Calculated properties

With harmonic transition-state theory on RPBE//rev-vdW-DF2, we obtain for the decomposition of adsorbed Ni(CO)4 to adsorbed Ni(CO)3 and CO over Ni/Si-terminated NiSi(111) with 2.6 preadsorbed silicon atoms per square nanometer (1.16 nm² surface supercell) (remark: only an estimate, as no saddle converged; may be too fast, as any rise to the separated fragments isn't counted) a log10 of the reaction probability per collision from the gas (300 °C) of -16.2.
With harmonic transition-state theory on rev-vdW-DF2, we obtain for the reaction Rh(acac)(cod)* → Rh(CH3C(O)CHC(CH2)O)(cod)* + H* on Rh(111) precovered with 10.2 Si per nm² (1.57 nm² cell, acac: acetylacetonate, cod: 1,5-cyclooctadiene) (remark: this method missed its lab check on clean surfaces' barriers; the barrier may be far too high, as the path may not begin at the reactant's lowest pose; only an estimate, as no saddle converged; may be too fast, as any rise to the separated fragments isn't counted) a log10 of the reaction probability per collision from the gas (300 °C) of 0.0.
Calculations on the reaction O2* → 2 O* on Ru(0001) precovered with 1.3 (Cp) per nm² (1.59 nm² cell) with harmonic transition-state theory on rev-vdW-DF2 (remark: this method missed its lab check on clean surfaces' barriers; any barrier to entering the layer is left out) yield a log10 of the reaction probability per collision from the gas (300 °C, if the layer doesn't block it) of 0.0.
Calculations on the reaction MoO2Cl2* → MoOCl2* + O* on Mo(110) precovered with 10.7 O per nm² (1.12 nm² cell) with harmonic transition-state theory on r2SCAN+rVV10//rev-vdW-DF2 (remark: the same calculation in rev-vdW-DF2 missed its lab check on clean surfaces' barriers; the layer has a lower arrangement that the search missed; the barrier may be far too high, as the path may not begin at the reactant's lowest pose; the layer rearranges into a higher form than its reference, and a lower one may exist; may be too fast, as any rise to the separated fragments isn't counted) yield a log10 of the reaction probability per collision from the gas (300 °C, if the layer doesn't block it) of 0.0.
Calculations on the reaction [CH3][N]1[SiH]2[N]([CH3])[C]12[CH3]* → cyclo[C(CH3)(NCH3)N(CH3)SiH]* on Ir(111) with harmonic transition-state theory on r2SCAN+rVV10//rev-vdW-DF2 (remark: the same calculation in rev-vdW-DF2 missed its lab check on barriers; it probably has a faster way to split; further bonds break past the saddle) yield a log10 of the reaction probability per collision from the gas (300 °C) of 0.0.
Calculations on the surface reaction SiClI3(a) → SiClI2(a) + I(a) on the Si termination of hexagonal MoSi2(10-11) with harmonic transition-state theory on RPBE//rev-vdW-DF2 (remark: the saddle has no imaginary mode on a rigid slab) yield a log10 of the reaction probability per collision from the gas (300 °C) of -11.3.
Calculations on the reaction CuCl* → Cu* + Cl* on Al-terminated θ-CuAl2(001) precovered with 6.8 CH3 per nm² (1.46 nm² surface supercell) with harmonic transition-state theory on r2SCAN+rVV10//rev-vdW-DF2 (remark: the same calculation in rev-vdW-DF2 missed its lab check on clean surfaces' barriers; the saddle has no imaginary mode on a rigid slab; the surface itself rearranges; the layer rearranges into a higher form than its reference, and a lower one may exist) yield a log10 of the reaction probability per collision from the gas (300 °C, if the layer doesn't block it) of 0.0.
With harmonic transition-state theory on rev-vdW-DF2, we obtain for I scission step SiI3OC(CH3)(CHC(CH3)(O))* → SiI2OC(CH3)(CHC(CH3)(O))* + I* on the Co/Si termination of CoSi(100) (remark: this method missed its lab check on barriers) a log10 of the reaction probability per collision from the gas (300 °C) of 0.0.
With harmonic transition-state theory on rev-vdW-DF2, we obtain for SiH2I2(ads) → SiHI2(ads) + H(ads) on the Cu(111) surface (remark: this method missed its lab check on barriers; the barrier may be far too high, as the path may not begin at the reactant's lowest pose; it probably has a faster way to split; only an estimate, as no saddle converged; a reactant or product has no intact minimum) a log10 of the reaction probability per collision from the gas (300 °C) of 0.0.
Calculations on dissociation of adsorbed Si3H8 into SiH3SiH2SiH2* and H* on Si-terminated CoSi2(111) with harmonic transition-state theory on r2SCAN+rVV10//rev-vdW-DF2 (remark: the same calculation in rev-vdW-DF2 missed its lab check on barriers; the saddle is mainly another motion than the bond's breaking) yield a log10 of the reaction probability per collision from the gas (300 °C) of -1.7.
With harmonic transition-state theory on r2SCAN+rVV10//rev-vdW-DF2, we obtain for the conversion of the SiI3OC(CH3)(CHC(CH3)(O)) adsorbate to acetylacetonate and SiI3 adspecies at the Si-terminated (011) surface of the MnP-type phase of RhSi (unit cell with b < a < c) (acac: acetylacetonate) (remark: the same calculation in rev-vdW-DF2 missed its lab check on barriers; only an estimate, as no saddle converged; a reactant or product has no intact minimum; further bonds break past the saddle) a log10 of the reaction probability per collision from the gas (300 °C) of 0.0.
With harmonic transition-state theory on RPBE//rev-vdW-DF2, we obtain for TiI4* → TiI3* + I* on Si-terminated C54-TiSi2(111) with 17.6 Ti/nm² preadsorbed (1.36 nm² surface supercell) (remark: may be too fast, as any rise to the separated fragments isn't counted) a log10 of the reaction probability per collision from the gas (300 °C) of 0.0.
Calculations on the reaction Ru(acac)2(CO)2* → Ru(acac)2(CO)* + CO* on Al-terminated RuAl(100) precovered with 1.9 acac per nm² (1.61 nm² cell, acac: acetylacetonate) with harmonic transition-state theory on optB88-vdW//rev-vdW-DF2 (remark: the same calculation in rev-vdW-DF2 missed its lab check on clean surfaces' barriers; the barrier may be too high, as the path starts above the reactants' lowest state; the saddle has no imaginary mode on a rigid slab; any barrier to entering the layer is left out; may be too fast, as any rise to the separated fragments isn't counted) yield a log10 of the reaction probability per collision from the gas (300 °C, if the layer doesn't block it) of 0.0.
With harmonic transition-state theory on r2SCAN+rVV10//rev-vdW-DF2, we obtain for dissociation of adsorbed CO2 into CO* and O* on Si-terminated TaSi2(10-12) (remark: the same calculation in rev-vdW-DF2 missed its lab check on barriers) a log10 of the reaction probability per collision from the gas (300 °C) of -1.1.
Calculations on the reaction Ni(CO)4* → Ni(CO)3* + CO* on Al/Ni-terminated NiAl(110) precovered with 5.3 CH3 per nm² (0.94 nm² cell) with harmonic transition-state theory on r2SCAN+rVV10//rev-vdW-DF2 (remark: the same calculation in rev-vdW-DF2 missed its lab check on clean surfaces' barriers; counts from the reactant's rearranged layer; the top may be too high, as its layer is in a higher form than the reactant's; any barrier to entering the layer is left out; may be too fast, as any rise to the separated fragments isn't counted) yield a log10 of the reaction probability per collision from the gas (300 °C, if the layer doesn't block it) of -1.2.
With harmonic transition-state theory on optB88-vdW//rev-vdW-DF2, we obtain for the reaction SiH3OC(CH3)(CHC(CH3)(O))* → SiH2OC(CH3)(CHC(CH3)(O))* + H* on Sc/Si-terminated ScSi(010) (axes c < a < b) (remark: the same calculation in rev-vdW-DF2 missed its lab check on barriers; it probably has a faster way to split) a log10 of the reaction probability per collision from the gas (300 °C) of 0.0.